{"compound": "SiGe", "space_group": "Pmma, #51", "system": "(001) in-plane biaxial strain of -1%", "method": "PBE", "lattice constant a [Å]": 3.917, "lattice constant b [Å]": 3.923, "lattice constant c [Å]": 5.637, "density [g/cm³]": 3.862, "mean distance to the nearest neighbour [Å]": 2.394, "shortest distance from Si to its first shell of neighbours [Å]": 2.375}
{"compound": "ZrPtGe2", "space_group": "Pmc21, #26", "method": "PET-OMat-S (machine-learned potential)", "energy of formation [eV per atom]": -0.5}